[DFT-PBEsol] Zr5NbC5 (space group C2/m), +1.5% uniaxial strain along [001]: electronic DOS in a window of about ±0.4 eV centered on the Fermi energy = 0.334 states/eV per atom, E_strained − E_unstrained = 3.244 meV per atom, longitudinal stress in uniaxial tension (+) or compression (−) = 5.122 GPa
[DFT-PBEsol] Ni4Cu5Sn3 (space group P3m1), -0.5% biaxial strain in the (11-20) plane: electronic DOS in a window of about ±0.4 eV centered on the Fermi energy = 0.463 states/eV per atom, E_strained − E_unstrained = 0.500 meV per atom, half-trace of the in-plane stress tensor (compression negative) = -1.238 GPa
[AM05] Ti3MoIr2 (space group P-3m1): electronic DOS in a window of about ±0.4 eV centered on the Fermi energy = 0.353 states/eV per atom
[DFT-r2SCAN] LaZnHfAs3 (space group P21/m), +2.4% uniaxial strain along [001], other dimensions held: electronic DOS in a window of about ±0.4 eV centered on the Fermi energy = 0.110 states/eV per atom, E_strained − E_unstrained = 4.711 meV per atom, longitudinal stress in uniaxial tension (+) or compression (−) = 2.706 GPa
[rVV10] C20H16Br4FeS8Se8 (space group P-1), -1.6% biaxial strain in the (010) plane: electronic DOS in a window of about ±0.4 eV centered on the Fermi energy = 0.124 states/eV per atom, spin polarisation near the Fermi level = -41.94 %, maximum local spin moment = 3.589 μB, E_strained − E_unstrained = 0.661 meV per atom, half-trace of the in-plane stress tensor (compression negative) = -0.412 GPa
[DFT-PBEsol] Ni3GeS4 (space group Fmm2): electronic DOS in a window of about ±0.4 eV centered on the Fermi energy = 0.745 states/eV per atom
[DFT-HSE06] Ca3Ag2Sn2As4 (space group P-3m1), +1% biaxial strain in the (0001) plane: electronic DOS in a window of about ±0.4 eV centered on the Fermi energy = 0.088 states/eV per atom
[SG4] Zr2AlO5 (space group Cmcm): electronic DOS in a window of about ±0.4 eV centered on the Fermi energy = 0.252 states/eV per atom
[vdW-DF2] tetragonal Mo5Si3 (space group I4/mcm): electronic DOS in a window of about ±0.4 eV centered on the Fermi energy = 0.670 states/eV per atom
[vdW-DF-cx] TaMn2S6 (space group C2/m), spins alternating (010) planes (remark: doubtful: the result may owe much to the strain of another method's geometry): electronic DOS in a window of about ±0.4 eV centered on the Fermi energy = 0.509 states/eV per atom
[SOGGA11] Pt3ZnSb2 (space group Cmcm), on the lattice of Pt3BiSb2: electronic DOS in a window of about ±0.4 eV centered on the Fermi energy = 0.414 states/eV per atom
[DFT-r2SCAN] Nb4Ru3PtSi8 (space group I-42m): electronic DOS in a window of about ±0.4 eV centered on the Fermi energy = 0.571 states/eV per atom
[AM05] La2CoPtGa4Al8 (space group I4/mmm): electronic DOS in a window of about ±0.4 eV centered on the Fermi energy = 0.275 states/eV per atom
[optPBE-vdW] La6CuAuAl6Si4 (space group P-62m), +4.5% biaxial strain in the (0001) plane: electronic DOS in a window of about ±0.4 eV centered on the Fermi energy = 0.506 states/eV per atom
[DFT (LDA)] TiCr2Ag9 (space group P4/mmm), on the lattice of TiCr2Pt9: electronic DOS in a window of about ±0.4 eV centered on the Fermi energy = 0.598 states/eV per atom, spin polarisation near the Fermi level = 7.98 %, maximum local spin moment = 3.759 μB
[DFT-r2SCAN] ScNi3Ga2 (space group P63/mmc), -1% uniaxial strain along [0001]: electronic DOS in a window of about ±0.4 eV centered on the Fermi energy = 0.464 states/eV per atom, E_strained − E_unstrained = 0.660 meV per atom, longitudinal stress in uniaxial tension (+) or compression (−) = -1.695 GPa